Task: estimate the DFT-r2SCAN result for Cu3PSe4 (space group Pmn21) (+3% uniaxial strain along [100]).
Answer: strain energy 4.140 meV/atom and stress along the uniaxial loading direction (positive for tension) 2.212 GPa

Task: estimate the PET-OMat-S (machine-learned potential) result for Ca1 Sb1 (space group No. 194) (+3% equibiaxial strain in (0001)).
Answer: strain energy 13.24 meV/atom and mean in-plane stress σ∥ (positive = tensile) 1.206 GPa

Task: estimate the non-SCC DFTB (tight binding) result for orthorhombic tridymite (SiO2) (space group No. 20) (+3.6% shear, axes [001] and [100]).
Answer: strain energy 1.541 meV/atom and τ_shear 0.989 GPa

Q: What does PET-OMat-S (machine-learned potential) give for As1 Ga6 P5 (space group No. 21) (+0.8% strain applied along the [010] axis)?
A: The strain energy is 0.345 meV/atom and the stress along the uniaxial loading direction (positive for tension) is 0.676 GPa.

Q: What does MEAM (force field) give for Fe2 Mn1 (space group No. 12) (+3% uniaxial deformation along [010], cell otherwise fixed)?
A: The strain energy is 5.717 meV/atom and the stress along the uniaxial loading direction (positive for tension) is 4.985 GPa.

Q: What does PET-OMat-S (machine-learned potential) give for Bi2 O6 W1 (space group No. 41) (-4.5% equibiaxial strain in (001))?
A: The strain energy is 37.46 meV/atom and the mean in-plane stress σ∥ (positive = tensile) is -9.772 GPa.

Task: estimate the SevenNet-0 (machine-learned potential) result for Br6 Os1 Tl1 (space group No. 166) (-0.75% strain applied along the [11-20] axis).
Answer: strain energy 0.023 meV/atom and stress along the uniaxial loading direction (positive for tension) -0.025 GPa

Q: What does OFR2 give for Al1 As1 S1 Se3 (space group No. 1) (+1.6% strain applied along the [010] axis)?
A: The strain energy is 0.201 meV/atom and the stress along the uniaxial loading direction (positive for tension) is 0.235 GPa.

Task: estimate the DFT-PBEsol result for Ba1 S1 (space group No. 194) (+4.5% shear, axes [0001] and [11-20]).
Answer: strain energy 5.272 meV/atom and τ_shear 1.191 GPa

Q: What does vdW-DF2 give for Al4 Ca1 Mg4 N8 Sr1 (space group No. 1) (+2.25% equibiaxial strain in (001))?
A: The strain energy is 9.496 meV/atom and the mean in-plane stress σ∥ (positive = tensile) is 5.223 GPa.

Task: estimate the PET-OMat-S (machine-learned potential) result for Mn2 Ni3 (space group No. 166) (-2.4% equibiaxial strain in (10-10)).
Answer: strain energy 15.45 meV/atom and mean in-plane stress σ∥ (positive = tensile) -9.845 GPa

Task: estimate the SevenNet-l3i5 (machine-learned potential) result for Al1 F6 K3 (space group No. 225) (-1% equibiaxial strain in (001)).
Answer: strain energy 1.003 meV/atom and mean in-plane stress σ∥ (positive = tensile) -1.004 GPa

Task: estimate the DFT-r2SCAN result for Ba1 Cr2 O5 (space group No. 59) (+4.5% uniaxial deformation along [001], cell otherwise fixed) (remark: doubtful: two programs disagree under PBEsol).
Answer: strain energy 5.764 meV/atom

Q: What does r2SCAN+D3(BJ) give for Bi4 Se3 Te3 (space group No. 160) (+0.8% strain applied along the [11-20] axis)?
A: The strain energy is 0.368 meV/atom and the stress along the uniaxial loading direction (positive for tension) is 0.480 GPa.

Q: What does PET-OMat-S (machine-learned potential) give for Co4 Mn2 Pt3 (space group No. 12) (-3.6% (001) biaxial strain, out-of-plane dimension fixed)?
A: The strain energy is 14.17 meV/atom and the mean in-plane stress σ∥ (positive = tensile) is 2.130 GPa.

Task: estimate the DFT-r2SCAN result for L10 TiRh (+2% equibiaxial strain in (001)) (remark: doubtful).
Answer: strain energy 6.057 meV/atom

Task: estimate the DFT-PBEsol result for Au4 Bi1 In2 Sb1 (space group No. 38) (+1.6% uniaxial deformation along [010], cell otherwise fixed) (remark: doubtful).
Answer: strain energy 1.856 meV/atom

Q: What does PET-OMat-S (machine-learned potential) give for RuIrNi2Al4 (space group Pmm2) (+1.5% biaxial strain in the (001) plane)?
A: The strain energy is 5.972 meV/atom and the mean in-plane stress σ∥ (positive = tensile) is 4.787 GPa.

Q: What does WC give for wurtzite InN (space group P63mc) (+3% shear strain between [11-20] and [1-100])?
A: The strain energy is 2.210 meV/atom and the τ_shear is 1.487 GPa.

Task: estimate the DFT-PBEsol result for La1 Na1 O6 Ti2 (space group No. 123) (-1.6% strain applied along the [110] axis).
Answer: strain energy 2.449 meV/atom and stress along the uniaxial loading direction (positive for tension) -4.228 GPa

Q: What does PET-OMat-S (machine-learned potential) give for Ag1 Pd5 (space group No. 12) (-1% equibiaxial strain in (001))?
A: The strain energy is 2.716 meV/atom and the mean in-plane stress σ∥ (positive = tensile) is -2.793 GPa.

Q: What does MS2 give for Al1 Ge1 H1 Sr1 (space group No. 156) (+2% equibiaxial strain in (10-10))?
A: The strain energy is 4.671 meV/atom and the mean in-plane stress σ∥ (positive = tensile) is 2.015 GPa.

Q: What does SCC-DFTB (tight binding) give for open-framework Si (Si24) (+1.12% shear, axes [010] and [100])?
A: The strain energy is 0.443 meV/atom and the τ_shear is 0.575 GPa.

Task: estimate the PET-OMat-S+D3(BJ) (machine-learned potential) result for Ba2 O9 Sr1 Ti3 (space group No. 8) (+4.5% shear, axes [001] and [100]).
Answer: strain energy 5.936 meV/atom and τ_shear 3.933 GPa

Task: estimate the DFT-PBEsol result for Ag1 Sb1 Se1 (space group No. 62) (+1.6% strain applied along the [001] axis).
Answer: strain energy 0.559 meV/atom and stress along the uniaxial loading direction (positive for tension) 0.405 GPa

Q: What does PET-OMat-S (machine-learned potential) give for SrLaPt2P2 (space group P-3m1) (-2% biaxial strain in the (0001) plane)?
A: The strain energy is 13.30 meV/atom and the mean in-plane stress σ∥ (positive = tensile) is -4.868 GPa.

Task: estimate the GFN1-xTB (tight binding) result for Al3 As2 In1 P2 (space group No. 156) (-0.5% strain applied along the [11-20] axis).
Answer: strain energy 0.134 meV/atom and stress along the uniaxial loading direction (positive for tension) -0.374 GPa

Task: estimate the DFT-r2SCAN result for La1 O8 Ta2 Y1 (space group No. 3) (+2.4% shear, axes [010] and [001]).
Answer: strain energy 1.535 meV/atom and τ_shear 1.553 GPa

Q: What does PET-MAD-S 1.6 (machine-learned potential) give for Pb4STe3 (space group R-3m) (+1.5% biaxial strain in the (0001) plane)?
A: The strain energy is 2.458 meV/atom and the mean in-plane stress σ∥ (positive = tensile) is 0.775 GPa.

Task: estimate the DFT-r2SCAN result for CsB3S5 (space group P1) (-3% uniaxial strain along [100]).
Answer: strain energy 3.914 meV/atom and stress along the uniaxial loading direction (positive for tension) -1.687 GPa

Q: What does rev-vdW-DF2 give for Li4 O5 U1 (space group No. 87) (+0.75% equibiaxial strain in (001))?
A: The strain energy is 0.353 meV/atom and the mean in-plane stress σ∥ (positive = tensile) is 1.143 GPa.

Q: What does PET-OMAD-S (machine-learned potential) give for Cd1 Mg1 S4 Zn2 (space group No. 160) (+0.75% equibiaxial strain in (0001))?
A: The strain energy is 0.845 meV/atom and the mean in-plane stress σ∥ (positive = tensile) is 0.825 GPa.